Computed values

ωB97M-V/SMD//B3LYP-D4 with 12 explicit outer waters gives the binding of CH3O3S⁻ to [Cu(H2O)4]⁺ in water to form [Cu(CH3O3S)(H2O)3] and H2O (ligand, in any protonation state: methanesulfonate) (remark: this method missed its lab check; the method's mean absolute error on like measurements is 1.8 log units) a log10 of the stability constant at 25 °C of 0.0 and a Δ_rG° at 25 °C of -0.1 kJ mol⁻¹.
r²SCAN-D4//ωB97X-D3(BJ) predicts that the gas-phase dissociative electron attachment e⁻ + AsMe2 → AsMe⁻ + CH3 (remark: not checked against measurements) has a thermochemical threshold E_th(0 K) of 1.70 eV.
B2GP-PLYP-D3(BJ)//ωB97X-D3(BJ) gives gaseous PtF3⁺ (triplet, cation of: platinum trifluoride) (remark: a ground state's spin is unsure) a singlet–triplet splitting ΔE_ST (singlet minus triplet, no ZPE) of -0.05 eV.
DD-PBE0 predicts that oxygen vacancy in amorphous In–Zn–O (In:Zn = 1:2) (156-atom sample no. 3) (remark: a learned potential made the glass; not checked against measurements) has a trap depth below E_C of the (+2/0) level, with the energetically preferred site taken for each charge of 0.00 eV.
optB88-vdW//rev-vdW-DF2 gives CH3NH2 adsorbed on the (110) facet of tetragonal-phase MoSi2 terminated by molybdenum and silicon (remark: the same calculation in rev-vdW-DF2 missed its lab check on binding energies) a ΔG_ads (harmonic approximation, 200 °C, 10 Pa) of -0.11 eV, a ΔG_ads (harmonic approximation, 300 °C, 10 Pa) of 0.13 eV and a ΔG_ads (harmonic approximation, 400 °C, 10 Pa) of 0.37 eV.
DFT (r2SCAN) predicts that an O atom (bonded to 3 In; 3.13 Å from the defect) at interstitial H (charge -1; as a hydroxyl; nearest metals In at 2.3 Å, In at 2.6 Å, In at 2.7 Å, In at 2.8 Å and In at 3.0 Å) in amorphous-phase In2O3 (remark: not checked against measurements; a learned potential made the glass; it may ionize in a larger cell; metals trap two of the electrons, and in HSE06 such forms are almost never as stable as charge +1; includes a lasting rearrangement of the glass; without the cell's charged background, about 0.2 eV higher per unit of positive charge; with the core hole its sign may differ) has an O 1s BE shift (initial state only) vs. mean O BE of the defect-free film of -0.30 eV and an O 1s BE shift (initial state only, same atom, defective minus pristine) of -0.16 eV.
one-shot HSE06 on r²SCAN+rVV10 orbitals and geometries gives a slab model of the orthorhombic Pca21 HfO2 (011) surface (free-standing, 6 cation layers) (polar axis c, 1×2 cell, with 1 × (O²⁻ added on the positive face and O²⁻ taken off on the negative face) per 74 Å² cell) (remark: not checked against measurements; the k-mesh can miss a band edge) a bulk-based EA of the positively polarized surface of 0.78 eV and an electron affinity from the bulk CBM at the negative polar surface of 1.44 eV.
DFT-PBEsol predicts that tetragonal P42/nmc Hf0.5Zr0.5O2 with Gd substituting 6.25% of the cation sites and charge-compensating vacancies on 1.56% of the O sites (clamped to the polar phase's (001) plane at -3% biaxial strain, in its own lowest orientation, one quasi-random Hf15Zr15Gd2O63 cell) (remark: not checked against measurements) has a smallest pseudocubic lattice constant of 4.901 angstrom, a length of the middle pseudocubic axis of 5.101 angstrom and a longest edge of the pseudocubic cell of 5.211 angstrom.
DFT-PBEsol gives HfO2 (polar orthorhombic Pca2₁) doped with Sr on 3.12% of the cation sublattice and charge-balanced by vacancies on 1.56% of O sites ((001) film at +3% biaxial strain, one quasi-random Hf31SrO63 cell, uniform polarization reversal with oxygen crossing the cation planes, through Pbcm) (remark: not checked against measurements) a polarization switching barrier of 169.4 meV per formula unit, an energy of the polarization-reversed state with respect to the starting state, for a fixed dopant arrangement of 0.0 meV per formula unit and a half of the polarisation reversal 2P_s along the c-axis of 72.5 μC/cm2.
r²SCAN+rVV10 gives Ne/h-BN (one atom on a free-standing monolayer with a single N vacancy) (the relaxed defect's two sides differ, and one is called the upper) a zero-point contribution to the permeation TS energy with respect to the isolated gas-phase species of 0.060 eV.
DFT (r2SCAN) predicts that N_O in amorphous In-Ga-Zn-O (In:Ga:Zn = 1:2:1) (at an O site originally bonded to Zn at 1.99 Å, In at 2.16 Å, Ga at 2.18 Å, In at 2.23 Å) (remark: a learned potential made the glass; not checked against measurements, and a related check on crystals missed; a single hole may be bound too weakly; one site in one model; the holes would rather be in the valence band) has a donor ionization energy (1+/0) of 1.86 eV and a (1+/0) defect level above the top of the valence band of -0.29 eV.
harmonic transition-state theory on rev-vdW-DF2 predicts that the decomposition of adsorbed Al(acac)(CH$_{3}$)$_{2}$ to adsorbed Al(CH$_{3}$)$_{2}$ and an adsorbed acetylacetonate ligand on the Al/Co-terminated (110) surface of CoAl (acac: acetylacetonate) (remark: this method missed its lab check on barriers; the program warned about an electronic state; only an estimate, as no saddle converged) has a log10 of the rate constant of the forward reaction in s⁻¹ at 200 °C of 3.8, a log10 of the rate constant of the forward reaction in s⁻¹ at 300 °C of 5.6, a log10 of the rate constant of the forward reaction in s⁻¹ at 400 °C of 6.9, a log10 of the site-normalized backward rate constant in s⁻¹ at unit coverages, 300 °C of 9.7 and a log10 of the reactive sticking probability at 300 °C of 0.0.
DFT (r2SCAN) gives interstitial F at the Σ9 (221)[1-10] STGB in RuAl (CsCl type) (most stable site, one solute atom per 0.80 nm²) a nearest Al neighbour distance from the F solute of 1.85 angstrom, a nearest Ru neighbour distance from the F solute of 2.37 angstrom, a Bader charge of solute F of -0.95 e and a site volume of the F solute from Voronoi tessellation of 12.0 Å3.
PBEsol on r²SCAN+rVV10 geometries predicts that a slab model of the monoclinic ZrO2 (111) surface (P21/c, free-standing, 3 cation layers) (with 4 H2O taken up on each face per 49 Å² cell) (remark: the same calculation in r2SCAN+rVV10 missed its lab check) has an E_surf (mean of both faces, relative to the crystal and free H2O at 0 K) of -0.23 J m-2 and an adsorption energy per H2O relative to the bare film (negative if favorable) of -1.157 eV.
rev-vdW-DF2 predicts that CH3NHCH2(a) → CH3NHCH(a) + H(a) on the Co(0001) facet (remark: not checked against measurements) has a reaction energy at infinite separation of the adsorbed species of -0.09 eV.
r²SCAN+rVV10 gives SiH3Cl on am-SiO2 with a surface OH concentration of 4.1×10¹⁴ cm⁻² (coverage 0.69 per nm², intact) (remark: this method missed its lab check; one small patch, and a learned potential made the glass; the surface is metastable, as it has a lower form) an E_slab+ads − E_slab − E_ads,free of -0.55 eV.
ωB97M-V//ωB97X-D3(BJ) gives gaseous RuMeCl3 (name: trichloro(methyl)ruthenium) (remark: a ground state's spin is unsure) a Ru 4d component of the MO hosting the attached electron after geometry relaxation of the anion of 75 %, a Cl 3p component of the MO hosting the attached electron after geometry relaxation of the anion of 22 % and an rms radius of the added electron's orbital at the anion equilibrium geometry of 1.6 angstrom.
HSE06 on r²SCAN geometries gives BaTiO3 (P4mm) (tetragonal perovskite structure, in shear on (001) along [010], other stresses relaxed) (remark: the same calculation in r2SCAN missed its lab check; in r2SCAN the structure is unstable, or nearly so, even before it's strained; earlier instabilities weren't tested) a theoretical strength in shear τ_th (estimated at the strain of the r²SCAN stress peak) of 8.41 GPa.
PBEsol on rescaled r²SCAN geometries (VASP) predicts that Sc on Al's site at the coherent twin boundary on (111) in Al3Sc (Pm-3m) (a mirror twin) (remark: not checked against measurements) has a segregation energy at the site closest to the fault plane (negative = bound) of 0.020 eV and a ΔE_seg (most favorable site near the fault, negative = segregation favored) of -0.075 eV.
ωB97M-V//ωB97X-D3(BJ) gives gaseous Sb(CF3)Cl2 (name: dichloro(trifluoromethyl)antimony) a Cl 3p AO contribution to the ionized MO (vertical ionization) of 31 %, a Sb 5p AO contribution to the ionized MO (vertical ionization) of 29 %, a Sb 5s AO contribution to the ionized MO (vertical ionization) of 12 %, a F 2p AO contribution to the ionized MO (vertical ionization) of 12 %, a C 2p AO contribution to the ionized MO (vertical ionization) of 8 % and a C 2s AO contribution to the ionized MO (vertical ionization) of 4 %.
rev-vdW-DF2 predicts that the band of the Si-H stretch of SiH bonded to three Si (one mode per cell) at the reacting site after the step Si2H6(g) → Si2H5* + H* (at neighbouring atoms of two dimers in one row (bare Si and bare Ge)) on clean Si(001)-2×1 (2.4 nm² cell) (remark: not checked against measurements; the product may have lower forms) has an IR intensity per cell from the dynamic dipole normal to the surface of 11 km/mol.
scalar-relativistic CCSD(T) predicts that the Br–Pd pair (neutral atoms, isolated) (lowest electronic state found, relative to the separate atoms) (remark: not checked against measurements) has an interatomic potential at 1.1 Å of 110.9 eV, an interatomic potential at 1.2 Å of 68.91 eV, an interatomic potential at 1.3 Å of 42.77 eV, an interatomic potential at 1.4 Å of 26.30 eV, an interatomic potential at 1.5 Å of 15.72 eV and an interatomic potential at 1.6 Å of 8.883 eV.
rev-vdW-DF2 predicts that HCN adsorbed on Rh(111) already carrying 2.0 CN adsorbates per square nanometre (1.01 nm² cell) has a d_min(C–Rh), adsorbate C to surface Rh of 2.01 angstrom, a d_min(N–Rh), adsorbate N to surface Rh of 1.99 angstrom, a d(C–H) in the adsorbate of 1.10 angstrom and a d(C–N) in the adsorbate of 1.31 angstrom.
harmonic transition-state theory on rev-vdW-DF2 gives the dissociation of adsorbed Ti(CH3)Cl2 into adsorbed TiCl2 and CH3 on the Si-terminated C54 TiSi2(111) surface (remark: this method missed its lab check on barriers; a pose that displaces a surface atom is lower) a log10 of the rate constant of the forward reaction in s⁻¹ at 200 °C of 12.8, a log10 of the rate constant of the forward reaction in s⁻¹ at 300 °C of 12.9 and a log10 of the rate constant of the forward reaction in s⁻¹ at 400 °C of 13.0.